Computed values

- Ti4C3O (space group R-3m): linear response in r²SCAN total EPC strength 0.61
- orthorhombic Ca-Rh-In compound CaRhIn4 (space group Pmma): linear response in r²SCAN total EPC strength 0.21
- orthorhombic Nb2BN (space group Cmcm): linear response in PBEsol total EPC strength 0.49
- GaTi2C MAX phase: linear response in r²SCAN total EPC strength 0.19
- rhombohedral Zr4BN3 (space group R-3m), spin-orbit: if heavy: linear response in r²SCAN total EPC strength 0.77
- cubic Zr-Cu-Ag compound ZrCu4Ag (space group F-43m): linear response in r²SCAN total EPC strength 0.50
- orthorhombic Sc3Ni2Si3 (scandium nickel silicide) (space group Cmcm): linear response in r²SCAN total EPC strength 0.23
- Ni3Sn-type LaAl3 (space group P63/mmc): linear response in r²SCAN total EPC strength 0.28
- Ba3Nb4O12 (space group Im-3m): linear response in r²SCAN total EPC strength 0.23
- Ti3AlN2 MAX phase: linear response in r²SCAN total EPC strength 0.52
- orthorhombic Nb4InC2 (niobium indium carbide) (space group Cmcm): linear response in PBEsol total EPC strength 0.52
- ScTi2N3 (space group Immm): linear response in r²SCAN total EPC strength 0.55
- Zr2CuSi4 (space group Cmcm): linear response in r²SCAN total EPC strength 0.29
- trigonal ZrNb2C3 (zirconium niobium carbide) (space group P-3m1): linear response in r²SCAN total EPC strength 0.71
- trigonal Sc-Cu-Ga compound Sc3CuGa2 (space group P-3m1): linear response in r²SCAN total EPC strength 0.38
- monoclinic Sc5TiN6 (scandium titanium nitride) (space group C2/m): linear response in r²SCAN total EPC strength 0.25
- Ca3Cu4Si4 (space group Immm): linear response in r²SCAN total EPC strength 0.43
- monoclinic Dy-Pd-Ga compound Dy2PdGa3 (space group Cm): linear response in r²SCAN total EPC strength 0.43
- orthorhombic YAlC (yttrium aluminum carbide) (space group Cmcm): linear response in r²SCAN total EPC strength 0.18
- Ti2Mo2C3 (space group C2/m): linear response in r²SCAN total EPC strength 0.35
- orthorhombic Nb4V2Si5 (niobium vanadium silicide) (space group Ibam): linear response in r²SCAN total EPC strength 0.57
- tetragonal Zr-Pd-Zn compound Zr6PdZn (space group I4/mmm): linear response in r²SCAN total EPC strength 0.55
- Zr2Cd3 (space group I4/mmm), spin-orbit: if heavy: linear response in r²SCAN total EPC strength 0.68
- monoclinic Dy-Hg compound Dy2Hg3 (space group P21/m): linear response in r²SCAN total EPC strength 0.46
- monoclinic Sc3Be2Si4 (scandium beryllium silicide) (space group C2/m): linear response in r²SCAN total EPC strength 0.23
- hexagonal Ba-Pd-In compound BaPd2In3 (space group P6/mmm), spin-orbit: if heavy: linear response in r²SCAN total EPC strength 0.83
- tetragonal Na-Au-In compound NaAu4In2 (space group I4/mcm): linear response in PBEsol total EPC strength 0.42
- orthorhombic Ti3AlN (titanium aluminum nitride) (space group Cmcm): linear response in r²SCAN total EPC strength 0.33
- rhombohedral Ba-Pt compound Ba2Pt (space group R-3m): linear response in r²SCAN total EPC strength 0.129
- hexagonal Ti2GaN (titanium gallium nitride) (space group P63/mmc): linear response in r²SCAN total EPC strength 0.30
- BaSn3 (space group P63/mmc): linear response in r²SCAN total EPC strength 0.77
- tetragonal Sn4SbTe3 (space group I4/mmm): linear response in PBEsol total EPC strength 0.58